Calculated properties

## orthorhombic SnHgCu2Se2S2 in Fmm2
r2SCAN results
vibrational Helmholtz free energy at 50 K: 27 meV/atom
vibrational Helmholtz free energy at 100 K: 21 meV/atom
vibrational Helmholtz free energy at 200 K: -3 meV/atom
vibrational Helmholtz free energy at 298 K: -39 meV/atom
vibrational Helmholtz free energy at 600 K: -189 meV/atom
vibrational Helmholtz free energy at 1000 K: -449 meV/atom

## rhombohedral SrBaTeSe in R3m
r2SCAN+rVV10 results
average phonon frequency of the Ba atoms: 87 cm^-1
average phonon frequency of the Sr atoms: 107 cm^-1
average phonon frequency of the Te atoms: 90 cm^-1
average phonon frequency of the Se atoms: 110 cm^-1

## tetragonal Zn3MgTe4 in I-42m
r2SCAN and r2SCAN+rVV10 results
ε∞: 6.99
ionic dielectric constant: 2.51
refractive index: 2.64
birefringence magnitude: 0.003
sub-bandgap reflectance: 0.204
electronic polarizability αe: 37.4 Å³ per formula unit

## monoclinic zirconium oxide in P2_1/c, electron carriers
PBEsol on HSE06 bands results
total DOS mass md* at T = 300 K: 2.5 m_e
effective DOS N_eff (T = 300 K): 9.9 ×10¹⁹ per cm³
S (model, 1e18 cm⁻³, 300 K): -550 μV/K
modelled peak thermoelectric power factor at 300 K: 6.9 μW/(cm K²)
ε∞: 4.60
static dielectric constant: 20.5